First-principles data

r2SCAN molecular dynamics run on AlF3, recoiling F atom, α-AlF3 structure, bonded to 2 Al, 176-atom cell at 0 K, kicked along [-0.58 -0.37 0.94 1], 82° from pointing at a bonded neighbour, on a line that passes 0.9 Å from the F atom 2.8 Å ahead, one trajectory after a recoil of 18.8 eV finished: number of aluminum vacancies remaining = 0.00, number of fluorine vacancies remaining = 1, final count of defect atoms (interstitials + shifted atoms + antisites) = 2, number of atoms relocated to another lattice site of their own species = 1, final displacement of the primary knock-on atom = 2.9 Å